* the reaction Mo(CH2CHCH2)Cp(CO)2* → MoCp(CO)2* + CH2CHCH2* on Mo(110) precovered with 1.7 CH2CHCH2 per nm², 1.75 nm² cell: r²SCAN+rVV10//rev-vdW-DF2 (remark: the same calculation in rev-vdW-DF2 missed its lab check on clean surfaces' barriers; an adsorbed state may be short-lived) activation barrier from the adsorbed reactant 0.28 eV
* gaseous GeCl2(CO), name: carbonyldichlorogermanium: r²SCAN-D4//ωB97X-D3(BJ) (remark: not checked against measurements) vertical ionization energy 9.88 eV, adiabatic ionization energy 9.30 eV, vertical electron affinity 0.66 eV, adiabatic electron affinity 1.71 eV, anion vertical detachment energy 2.11 eV
* monoclinic (P21/c) HfO2 with Gd on 12.5% of the cation sites and Nb on 12.5% of the cation sites, stress-free, one quasi-random Hf24Gd4Nb4O64 cell: HSE06 on r²SCAN+rVV10 geometries (remark: not checked against measurements; 4f levels left out) computed band gap (counting any defect levels) 4.35 eV
* a-InGaZnO₄, In atom (bonded to 6 O; 2.40 Å from the defect) at an O vacancy (charge +2; the missing O was bonded to 3 In and 1 Ga; nearest metals In at 2.2 Å, Ga at 2.2 Å, In at 2.4 Å, In at 2.9 Å and Zn at 3.5 Å): DFT (r2SCAN) (remark: such values missed their lab check, which had only other elements; a learned potential made the glass) quadrupole coupling C_Q of ¹¹⁵In -138 MHz, field-gradient asymmetry η 0.70
* gaseous ZrMeCl3, name: trichloro(methyl)zirconium: ωB97M-V//ωB97X-D3(BJ) change in the cation's energy on relaxing from the neutral's geometry -0.91 eV, change in the anion's energy on relaxing from the neutral's geometry -0.55 eV
* two-atom system of uncharged Se and Os in free space, lowest electronic state found, relative to the separate atoms: scalar-relativistic LDA (remark: not checked against measurements; lacks spin-orbit coupling, which matters here) interaction energy (1.1 Å apart) 122.4 eV, interaction energy (1.2 Å apart) 74.31 eV, interaction energy (1.3 Å apart) 44.10 eV, interaction energy (1.4 Å apart) 24.97 eV, interaction energy (1.5 Å apart) 12.81 eV, interaction energy (1.6 Å apart) 5.148 eV
* Sc/Nb co-substituted Pca2₁ HfO₂ (Sc on 6.25% of cation sites, Nb on 6.25% of cation sites), stress-free, one quasi-random Hf28Sc2Nb2O64 cell, uniform polarization reversal with oxygen crossing the cation planes, through Pbcm: DFT (LDA) (remark: the same calculation in r2SCAN+rVV10 missed its lab check; real films switch at far lower fields) intrinsic coercive field from the path's steepest slope (forward) 18.2 MV/cm, intrinsic coercive field from the path's steepest slope (backward) 18.0 MV/cm
* H₂O₂-induced Ge–Ge bond oxidation in a Ge(OH)₃-GeH₃ cluster modeling elemental Ge under aqueous conditions, 3 further explicit waters, etchant at 1 mol/L, an alternative to the lowest path found, multistep oxidation: PBE0-D3(BJ)/SMD//B3LYP-D4 (remark: this method missed its lab check; ωB97M-V's barriers for Ge and SiGe are far above those from measured etch rates) Gibbs energy barrier at 25 °C (largest rise from the reactants or any minimum reached first) 123.9 kJ/mol
* amorphous In-Ga-Zn oxide (In:Ga:Zn = 1:3:2), mean spectrum of 8 random O atoms, defect-free, quenched sample 1, 1 eV broadening, energy scale calibrated to ZnO's measured peak: LAK with a full core hole on r²SCAN geometries (remark: not checked against measurements; a learned potential made the glass) peak cross-section of the O K-edge absorption (1st of 2 peaks) 1.03 Mb, peak cross-section of the O K-edge absorption (2nd of 2 peaks) 0.60 Mb
* an isolated pair of neutral K and Ti atoms, lowest electronic state found, head-on collision, by centre-of-mass energy: scalar-relativistic Hartree-Fock (remark: not checked against measurements) distance of closest approach (at 3 eV) 2.161 Å, distance of closest approach (at 10 eV) 1.669 Å, distance of closest approach (at 30 eV) 1.326 Å, distance of closest approach (at 100 eV) 0.971 Å, distance of closest approach (at 300 eV) 0.720 Å, distance of closest approach (at 1000 eV) 0.4805 Å
* bare TiN(100), reaction [C6H6N]* + Mo(NMe2)4 → NMe2* + [C6H6N]Mo(NMe2)3 (Mo(NMe2)4 = tetrakis(dimethylamido)molybdenum) at a full inhibitor layer of aniline (bound by aniline → C6H6N* + ½ H2; 4.5 per nm²), 1.78 nm² cell: r²SCAN+rVV10 (remark: not checked against measurements; from a constrained structure, not a true saddle) transition-state energy (relative to the separated reactants) 3.47 eV
* Ta(NMe2)5 adsorbed on Ir(111), with a quarter layer of O in fcc hollows (2×2), coverage 0.98 per nm², intact: vdW-DF2 (remark: not checked against measurements; at best metastable, as a reacted form is lower in r2SCAN+rVV10) adsorption energy (negative if bound) -1.34 eV